Simulation summary

With r²SCAN+rVV10, we obtain for the reaction O-GaEt2* + H2O2 → O-GaEt(OEt)* + H2O (oxidant's insertion; following O-H* + GaEt3 → O-GaEt2* + C2H6; the grafted Ga is bonded to one O and one OH of the surface) on α-cristobalite SiO2(101) with a single-silanol density of 4.9 nm⁻² (1.63 nm² cell) (remark: not checked against measurements) a binding energy of the reactant to the surface (negative if bound) of -0.79 eV, an E(separated products) − E(separated reactants) of -3.66 eV, a reaction energy ΔE at the best site sampled, with reactants and products at infinite separation of -3.89 eV, a pre-desorption reaction energy E_rxn (vs. separated reactants) of -3.85 eV and an E_des of the gas-phase product of 0.19 eV.
Calculations on the reaction Si-H* + AlMe3 → Si-AlMe2* + CH4 (ligand exchange on a hydrogen-ended surface) on Si(110), with one H on each top Si atom (1.25 nm² cell) with HSE06-D3(BJ)//r²SCAN+rVV10 with a ωB97M-V cluster correction (remark: not checked against measurements) yield a binding energy of the reactant to the surface (negative if bound) of -0.50 eV, an E(separated products) − E(separated reactants) of -0.61 eV, a pre-desorption reaction energy E_rxn (vs. separated reactants) of -0.77 eV and an E_des of the gas-phase product of 0.16 eV.
With r²SCAN+rVV10, we obtain for the reaction Ga(C2H5)3(g) → Ga(C2H5)2* + C2H5* (dissociative adsorption; Ga(C2H5)2 goes to the N rest atom and C2H5 to the In adatom) at an adatom and the nearest rest atom (bare In and bare N) on In-adatom-stabilized clean InN(000-1)-(2×2) surface (1.30 nm² cell) (remark: not checked against measurements) an E_ads of the unreacted molecule (negative = bound) of -2.55 eV and a reaction energy relative to the separated reactants of -3.46 eV.
Calculations on the reaction Zr(NMe2)4 → Zr(NMe2)3* + NMe2* (dissociative adsorption) on clean monoclinic ZrO2(-111) (1.33 nm² cell) with HSE06-D3(BJ)//r²SCAN+rVV10 (remark: not checked against measurements) yield a binding energy of the reactant to the surface (negative if bound) of -3.97 eV and a ΔE from the isolated reactants to the product at the lowest-energy site found of -4.38 eV.
Calculations on the etch step (*Ge)SiCl3 + HCl(g) → *GeH + SiCl4(g) (HCl breaking the last Si-Ge back bond) on Ge(111) surface with each topmost Ge atom bonded to one H atom (1.25 nm² cell) with HSE06-D3(BJ)//r²SCAN+rVV10 (remark: not checked against measurements) yield an adsorption energy ΔE_ads of the unreacted species (more negative = more strongly bound) of -0.24 eV, an E(separated products) − E(separated reactants) of -0.03 eV, an energy change on forming the adsorbed products from the separated reactants of -0.42 eV and a desorption energy E_des of the volatile product of 0.40 eV.
Calculations on the etch step (*N)ZrF3 + HF(g) → *NH + ZrF4(g) (HF breaking the last Zr-N back bond; once the site has reacted with 2 HF; Zr in place of the reacting Si atom; the site also has a dative bond to *NH2) on β-Si3N4(0001) with a mixed termination of 6.0 NH2 nm⁻² and 6.0 NH nm⁻² (1.50 nm² cell) with HSE06-D3(BJ)//r²SCAN+rVV10 (remark: not checked against measurements) yield an adsorption energy ΔE_ads of the unreacted species (more negative = more strongly bound) of -0.84 eV.
Calculations on the etch step *Ga + *OH + HF(g) → *Ga-F + H2O(g) (HF turning OH into H2O; once the site has reacted with 1 HF) on clean β-Ga2O3(010) surface (1.37 nm² cell) with RPBE//r²SCAN+rVV10 (remark: not checked against measurements; the surface is metastable, as it has a lower form) yield an adsorption energy ΔE_ads of the unreacted species (more negative = more strongly bound) of 0.02 eV, an E(separated products) − E(separated reactants) of 0.32 eV and an energy change on forming the adsorbed products from the separated reactants of -0.64 eV.
With RPBE//r²SCAN+rVV10, we obtain for the etch step H2O2(g) → H2O (near the surface, with no covalent bond to it) + O (on the site's own Ge and its neighbour Si), with the surface's Ge-Si (the named bond) parted (the first reaction of H2O2 near the Ge-Si dimer bond of (*Si)2(*SiH)GeH) on Si0.5Ge0.5(100) 2×1 with a single H bonded to each dimer atom (near the site: one Si atom starts bonded to H at 1.49, Ge at 2.38, Ge at 2.39, Ge at 2.44 Å, 1.22 nm² cell) (remark: not checked against measurements; one random arrangement of the alloy) an adsorption energy E_ads prior to reaction, with negative values for exothermic adsorption of 0.09 eV and a reaction energy from the separated reactants to the product of -3.91 eV.